Simulation summary

Compound  Case  Functional  Remark  Result
Zn + Os system (two neutral atoms in free space)  lowest state found, referenced to the free atoms  scalar-relativistic CCSD(T)  not checked against measurements; lacks spin-orbit coupling, which matters here  interaction energy (1 Å apart) 166.1 eV; interaction energy (1.1 Å apart) 103.8 eV; interaction energy (1.2 Å apart) 65.81 eV; interaction energy (1.3 Å apart) 42.37 eV; interaction energy (1.4 Å apart) 27.72 eV; interaction energy (1.5 Å apart) 18.04 eV
Fe + Cu system (two neutral atoms in free space)  lowest state found, referenced to the free atoms  scalar-relativistic PBE0  not checked against measurements  interaction energy (0.6 Å apart) 615.1 eV; interaction energy (0.7 Å apart) 346.4 eV; interaction energy (0.8 Å apart) 206.5 eV; interaction energy (0.9 Å apart) 126.2 eV; interaction energy (1 Å apart) 77.20 eV; interaction energy (1.1 Å apart) 47.51 eV
Kr + Sn system (two neutral atoms in free space)  lowest state found, referenced to the free atoms  scalar-relativistic CCSD(T)  not checked against measurements  interaction energy (0.4 Å apart) 5127.3 eV; interaction energy (0.45 Å apart) 3613.4 eV; interaction energy (0.5 Å apart) 2628.6 eV; interaction energy (0.6 Å apart) 1505.4 eV; interaction energy (0.7 Å apart) 912.9 eV; interaction energy (0.8 Å apart) 558.1 eV
Ar + Co system (two neutral atoms in free space)  lowest state found, referenced to the free atoms  scalar-relativistic ωB97M-V  not checked against measurements  interaction energy (0.2 Å apart) 9217.2 eV; interaction energy (0.25 Å apart) 5756.8 eV; interaction energy (0.3 Å apart) 3742.2 eV; interaction energy (0.35 Å apart) 2506.1 eV; interaction energy (0.4 Å apart) 1741.5 eV; interaction energy (0.45 Å apart) 1256.5 eV